| formula | case | functional | remark | result |
|---|---|---|---|---|
| monolayer GaSe-type AlS on a polar monolayer of CuInP2S6 | √3×√3 on 1×1 cells, rotated by 30°, the polar layer strained to fit, the polar layer's dipole towards GaSe-type AlS, which lies on its side with the Cu | rev-vdW-DF2 | not checked against measurements | conduction band offset (GaSe-type AlS's edge minus the polar layer's) 0.125 eV; conduction band edge of GaSe-type AlS relative to the vacuum below the polar layer -4.805 eV |
| gaseous Pd(CO)2⁺ | doublet, cation of: dicarbonylpalladium | ωB97X-D3(BJ) | - | Hirshfeld partial charge on palladium 0.67 e; Hirshfeld charge on each CO ligand 0.16 e; Hirshfeld spin on Pd 0.90; spin population per CO ligand (Hirshfeld) 0.05 |
| the gas-phase dissociative ionization e⁻ + SnH3(SMe) → SnH2(SMe)⁺ + H + 2 e⁻ | - | CCSD(T)//ωB97X-D3(BJ) | not checked against measurements | thermochemical threshold at 0 K 10.12 eV |
| amorphous In-Zn oxide (In:Zn = 1:5) | O atom (neighbours Zn at 1.89 Å (which has 4 O), Zn at 2.03 Å (4 O), Zn at 2.10 Å (5 O), Zn at 2.10 Å (4 O); 2.77 Å from the defect) at interstitial H (charge 0; as H on metal; nearest metals Zn at 1.7 Å, Zn at 1.7 Å, Zn at 2.5 Å, Zn at 2.9 Å and Zn at 3.0 Å) | HSE06 on r²SCAN geometries | a learned potential made the glass; the structure isn't a minimum in HSE06; this form is never the stable one in HSE06 | ¹⁷O Fermi contact term -21.6 MHz; ¹⁷O hyperfine tensor eigenvalue closest to zero 6.7 MHz; principal ¹⁷O hyperfine coupling constant of intermediate magnitude 7.1 MHz; largest-magnitude ¹⁷O A-tensor principal component -78.7 MHz |
| clean (111) surface of copper in comparison with amorphous SiO₂ bearing 4.1 OH per square nanometer | initial uptake of (cyclopentadienyl)tris(dimethylamido)hafnium after the inhibitor benzotriazole (100 Pa; a full layer wherever it stays), 10 Pa precursor partial pressure | transition-state theory on optB88-vdW//r²SCAN+rVV10 (no better than guessing on published processes) | r2SCAN+rVV10 missed its lab check on sticking probabilities; first steps on ideal surfaces, not a film's selectivity; one patch of a glass that a learned potential made; the slab has a lower form; this approach missed its lab check on selectivity; uptake on Cu(111) is rough; uptake on SiO2 is rough | log10 of the uptake rate ratio of Cu(111) to SiO₂ at 150 °C -41.9; log10 of the uptake rate ratio of Cu(111) to SiO₂ at 250 °C -35.5; log10 of the uptake rate ratio of Cu(111) to SiO₂ at 350 °C -30.5 |
| lanthanum-doped wurtzite GaN (16.7% of cation sites) | (0001) layer biaxially strained by -1%, one Ga₄₀La₈N₄₈ quasirandom cell, no configurational averaging | DFT-r2SCAN | the same calculation in r2SCAN+rVV10 missed its lab check | ε∞ perpendicular to c 6.13; ion-clamped dielectric constant parallel to c 6.29 |
| silicon (100) surface (2×1) whose dimers each carry one hydrogen atom and one OH group, with all the groups on the same side of the row | F atom (bonded to Si of the surface; accepting an H bond from O; one of 2 alike) of reacted XeF2 (split into Xe (with no bond to the surface) and 2 × F (on Si)), surface concentration Γ = 0.85 nm⁻² | PBEsol ΔSCF on r²SCAN+rVV10 geometries | its lab check passed, but had no case like this; other products may be lower | F 1s binding energy (referenced to the vacuum level of the adsorbate-free surface, calibrated to one measured line) 689.96 eV |
| amorphous SiO₂ surface carrying 4.1 × 10¹⁴ OH/cm² | band of the C-C stretch of CH bonded to two C (mixed with the bend of CH bonded to two C; skeletal bend at Si bonded to C and three O; the 3rd highest in wavenumber of 4 such; one mode per cell) at the reacting site after the step O-H* + SiPh(OMe)3 → O-SiPh(OMe)2* + MeOH, slab model with a cell area of 1.5 nm² | DFT-PBEsol | one small patch, and a learned potential made the glass; the product may have lower forms | average length of the bonds undergoing the stretching vibration 1.402 Å |